Calculated properties

Ta2Ir5Fe [Amm2]
functional: PET-OMat-S (machine-learned potential)
shear modulus (Hill average): 149.6 GPa
Young's modulus (Hill average): 385.0 GPa
Poisson's ratio (Hill average): 0.287
longitudinal speed of sound in a polycrystal: 5.075 km/s
transverse speed of sound in a polycrystal: 2.774 km/s
elastic Debye temperature: 375.8 K

Ta-W-Al compound Ta2W3Al2 [R-3m]
functional: r²SCAN
formation energy: -0.02 eV per atom

SrNbSb2 (strontium niobium antimonide) [R-3m]
functional: PET-OMAD-S (machine-learned potential)
remark: without LO-TO splitting
highest zone-center phonon: 206 cm⁻¹

Y-Cu-Al-Ga compound YCu2AlGa [I4mm], at 5 GPa
functional: r²SCAN
lattice constant a: 4.098 Å
lattice constant c: 9.723 Å
density: 6.359 g/cm³
mean distance to the nearest neighbour: 2.527 Å

TiMo3As8 (titanium molybdenum arsenide) [Pm]
functional: r²SCAN
formation energy: -0.21 eV per atom

Ga3BP4 [Amm2]
functional: WC
volume: 18.1 Å³ per atom

Sc3InAlN5 (scandium indium aluminum nitride) [R3m], at 2 GPa
functional: rev-vdW-DF2
electron effective mass: 0.47 electron masses

Y4Au3Zn [P4/mmm], -3% biaxial strain in the (001) plane
functional: PET-OMAD-S (machine-learned potential)
volume: 21.6 Å³ per atom

Hf-V-Rh compound Hf3VRh4 [I4/mmm]
functional: GGA-PBEsol
elastic constant C33: 264.9 GPa
elastic constant C44: 74.01 GPa
Poisson's ratio (Hill average): 0.364
longitudinal speed of sound in a polycrystal: 4.608 km/s
transverse speed of sound in a polycrystal: 2.132 km/s
elastic Debye temperature: 283.2 K

AlBN2 [P3m1], +1.5% biaxial strain in the (0001) plane
functional: PET-OMat-S (machine-learned potential)
energy relative to the unstrained cell: 5.914 meV/atom
mean in-plane stress, positive in tension: 7.367 GPa

Hf2S [P63/mmc], -2.4% uniaxial strain along [1-100], other dimensions held
functional: r²SCAN
energy relative to the unstrained cell: 7.822 meV/atom
uniaxial stress, positive in tension: -5.450 GPa

Ba2CdN2 (barium cadmium nitride) [I4/mmm]
functional: r²SCAN
volume: 24.1 Å³ per atom

SrFe2Se6 (strontium iron selenide) [P-31m], at 1 GPa
functional: vdW-DF2
remark: doubtful: the cells may differ in a second way, such as a distortion that only some of them made, so their differences needn't come from the stated change
magnetic moment: 0.37 μB per atom

Al-Mn compound AlMn [P4/mmm]
functional: MS2
remark: not the ground state
density of states within about 0.4 eV of the Fermi level: 1.219 states/eV per atom
largest spin moment on one atom: 1.879 μB
measured: AlMn (τ, P4/mmm): ordered moment = 1.94 μB (for Mn)

B5N4Sb [Imm2]
functional: TPSS
density of states within about 0.2 eV of the Fermi level: 0.165 states/eV per atom

Zr3PtS6Se2 [C2/m]
functional: rev-vdW-DF2
volume: 21.9 Å³ per atom

orthorhombic AgCNS, -1% uniaxial strain along [001]
functional: GW (G0W0 from r²SCAN)
calculated smallest direct gap: 3.910 eV

CoFe3N4 (cobalt iron nitride) [Pc]
functional: GGA-PBEsol
volume: 9.1 Å³ per atom

Co2AgAl [P4/mmm]
functional: EAM (force field)
elastic constant C44: 71.69 GPa
Poisson's ratio (Hill average): 0.342
longitudinal speed of sound in a polycrystal: 5.267 km/s
transverse speed of sound in a polycrystal: 2.582 km/s
elastic Debye temperature: 356.9 K

Na2TlPS4 [I-42m]
functional: MS2
remark: doubtful
hole mass (harmonic mean over directions): 0.757 m_e

Pt3Pd2In [Fddd], at 5 GPa
functional: MACE-MPA-0 (machine-learned potential)
volume: 15.8 Å³ per atom

BiTlF6 (bismuth thallium fluoride) [R-3]
functional: GGA-PBEsol
remark: doubtful: it relaxed to a cell whose proportions differ from the given one's by over 8%
formation energy: -2.09 eV per atom

Cu2GeTe3 [Imm2]
functional: r²SCAN
volume: 26.8 Å³ per atom

LiHg2InSe2S2 [P-4], +2% biaxial strain in the (001) plane, other dimensions held
functional: HSE03
calculated smallest direct gap: 1.275 eV

Ti-V-Mo-Co compound Ti3V3MoCo [R-3]
functional: LDA
calculated band gap: 0.00 eV

InGaS3 (indium gallium sulfide) [Cmc21]
functional: PET-OMat-S+D3(BJ) (machine-learned potential)
volume: 22.2 Å³ per atom

Nb-Ni compound NbNi4 [R-3m]
functional: PET-OMat-S (machine-learned potential)
shear modulus (Hill average): 51.70 GPa
Young's modulus (Hill average): 141.3 GPa
elastic constant C11: 244.4 GPa
elastic constant C12: 155.7 GPa
elastic constant C13: 113.8 GPa
elastic constant C33: 335.1 GPa

rock-salt NbC [Fm-3m], +3.38% shear strain between [110] and [001]
functional: WC
energy relative to the unstrained cell: 6.757 meV/atom
shear stress: 5.945 GPa

Mg-Ni-In compound Mg4Ni3In [P4/mmm], on the lattice of Mg4Pd3In
functional: GGA-PBEsol
calculated band gap: 0.00 eV

Ga2S2Te [I41md], +1% uniaxial strain along [100]
functional: SevenNet-l3i5 (machine-learned potential)
volume: 27.3 Å³ per atom

massicot (lead(II) oxide), at 1 GPa
functional: HSE06+D3
longest distance from Pb to its first shell of neighbours: 2.455 Å
change in volume: -4.867 %

Cs3K3P2 (cesium potassium phosphide) [R-3m]
functional: r²SCAN
volume: 49.3 Å³ per atom